Calculated properties

monolayer SnSe in the SnS structure (at +4% strain along the armchair axis with the other axis held, in a form with the cell's two metals shifted opposite ways, on the polar form's lattice) was studied in r²SCAN+rVV10 (remark: not checked against measurements), where its relative energy (polar phase set to zero) equals 95.61 meV per 4-atom cell. single-layer SnS with the SnS structure (at +4% strain along the zigzag axis with the other axis held, in a form with the cell's two metals shifted opposite ways, on the polar form's lattice) was studied in r²SCAN (remark: not checked against measurements), where its relative energy (polar phase set to zero) equals 94.50 meV per 4-atom cell. monolayer GeS in the SnS structure (at +2% biaxial strain, in a form with the cell's two metals shifted opposite ways, on the polar form's lattice) was studied in LDA (remark: not checked against measurements), where its relative energy (polar phase set to zero) equals 107.26 meV per 4-atom cell. Within r²SCAN+rVV10, monolayer GeSe in the SnS structure (at +4% strain along the zigzag axis with the other axis held, in a form with no polar shift, on the polar form's lattice) (remark: not checked against measurements) is found to have a relative energy (polar phase set to zero) of 533.62 meV per 4-atom cell.